Computed values

| crystal | space group | functional | formation energy per atom [eV per atom] |
|---|---|---|---|
| monoclinic FeNi₈Ag₂ | #12 | PBEsol | 0.11 |